WO₂ClI + HI → WO₂I₂ + HCl (gas-phase protonolysis) by r²SCAN-D4//ωB97X-D3(BJ) (remark: the same calculation in ωB97M-V missed its lab check on activation energies) => activation enthalpy at 298 K (from separated reactants, singlet path) 49.0 kJ/mol
NbF₅ + HBr → NbBrF₄ + HF (gas-phase protonolysis) by PW6B95-D3(BJ)//ωB97X-D3(BJ) (remark: the same calculation in ωB97M-V missed its lab check on activation energies) => activation enthalpy at 298 K (from separated reactants, singlet path) 30.1 kJ/mol